DFT results

C₄H₃N₂O₃PZn [#14]; r2SCAN+rVV10; energy separation between the two highest valence bands: 0.00 eV
MgSc2HfN4 [P2/m]; r2SCAN; energy separation between the two highest valence bands: 0.00 eV
Zn₃TeO₆ [#15]; r2SCAN; energy separation between the two highest valence bands: 0.01 eV
V₂PbCs₂O₇ [#166]; r2SCAN; energy separation between the two highest valence bands: 0.26 eV
Cs₅GeP₃ [#62]; r2SCAN+rVV10; energy separation between the two highest valence bands: 0.00 eV
InScCaCl₆ [#163]; r2SCAN+rVV10; energy separation between the two highest valence bands: 0.39 eV
C₇H₃Li₂NO₄ [#15]; r2SCAN+rVV10; energy separation between the two highest valence bands: 0.00 eV
NH₄Be(NH₃)F₃·NH₃ [#19]; r2SCAN+rVV10; energy separation between the two highest valence bands: 0.00 eV
BaSr2CaS4 [P2/m]; r2SCAN+rVV10; energy separation between the two highest valence bands: 0.00 eV
ZrSrO₃ [#148]; r2SCAN; energy separation between the two highest valence bands: 0.01 eV
TaSeO₅ [#1]; r2SCAN; energy separation between the two highest valence bands: 0.21 eV
YBiO4 [P2/c]; r2SCAN; energy separation between the two highest valence bands: 0.19 eV
C₈H₁₄N₂O₇ [#2]; r2SCAN+rVV10; energy separation between the two highest valence bands: 0.24 eV
MgLaGeF [#129]; r2SCAN; energy separation between the two highest valence bands: 0.00 eV
Al₃GaLi₄O₈ [#166]; r2SCAN; energy separation between the two highest valence bands: 0.00 eV
ReSr₂NaN₄ [#11]; r2SCAN; energy separation between the two highest valence bands: 0.22 eV
CrMgO₄ [#63]; r2SCAN; energy separation between the two highest valence bands: 0.01 eV
C₈H₁₆BrCoN₄O₅ [#11]; r2SCAN+rVV10; energy separation between the two highest valence bands: 0.27 eV
defect chalcopyrite Ga₂CdSe₄; r2SCAN+rVV10; energy separation between the two highest valence bands: 0.00 eV
Na3Sr3SbAs2 [P-62m]; r2SCAN+rVV10; energy separation between the two highest valence bands: 0.15 eV
kononovite (NaMgSO₄F); r2SCAN; energy separation between the two highest valence bands: 0.00 eV
Hf₂N₂S [#71]; r2SCAN; energy separation between the two highest valence bands: 0.40 eV
Na5H7S4O18 [P-1]; r2SCAN; energy separation between the two highest valence bands: 0.00 eV
BaLaF5 [C2/c]; r2SCAN; energy separation between the two highest valence bands: 0.00 eV
PaNaOSe₂ [#63]; r2SCAN; energy separation between the two highest valence bands: 0.18 eV
X1 phase Y₂SiO₅; r2SCAN; energy separation between the two highest valence bands: 0.00 eV
C₄H₁₄O₆P₂Sn [#14]; r2SCAN+rVV10; energy separation between the two highest valence bands: 0.00 eV
K₃CsS₂ [#115]; r2SCAN+rVV10; energy separation between the two highest valence bands: 0.11 eV
C₈H₁₆N₂O₆S [#15]; r2SCAN+rVV10; energy separation between the two highest valence bands: 0.00 eV
C₁₂H₁₇FN₂O₃ [#2]; r2SCAN+rVV10; energy separation between the two highest valence bands: 0.18 eV
Au₂PtMgO₄ [#10]; r2SCAN; energy separation between the two highest valence bands: 0.66 eV
KCs₃S₄ [#71]; r2SCAN+rVV10; energy separation between the two highest valence bands: 0.04 eV